Formula & Symmetry & Case & Functional & Remark & Largest host-atom relaxation distance [Å] \\
\hline
Cu$_{2}$Th & P6/mmm, no. 191 & neutral argon interstitial defect (Ar$_{\mathrm{i}}$), 36-atom cell & r²SCAN & - & 1.551 \\
NiP$_{2}$O$_{6}$ & P$\bar{3}$1m, no. 162 & neutral oxygen-site vacancy (VO), 27-atom cell & GGA-PBEsol & not the ground state & 0.109 \\
GaIn$_{2}$PAs$_{2}$ & P3m1, no. 156 & neutral interstitial arsenic (As$_{\mathrm{i}}$), 24-atom cell & GGA-PBE & - & 0.946 \\
Ge$_{2}$Si$_{5}$C & I$\bar{4}$, no. 82 & neutral germanium-on-silicon antisite defect (GeSi) (next to 1 C), 32-atom cell & r²SCAN & - & 0.062 \\